Computed values

When the transition state for the gas-phase ligand-exchange reaction NbBr5 + BCl3 → NbBr4Cl + BBrCl2 (step 1 of 2 on the singlet surface) is calculated with ωB97X-D3(BJ), the Nb-Br distance (bond that the reaction breaks) is 2.56 Å, the Nb-Br Mayer bond order (bond that the reaction breaks) is 0.87, the B-Cl distance (bond that the reaction breaks) is 1.84 Å, the B-Cl Mayer bond order (bond that the reaction breaks) is 0.97, the Nb-Cl distance (bond that the reaction forms) is 2.73 Å and the Nb-Cl Mayer bond order (bond that the reaction forms) is 0.44.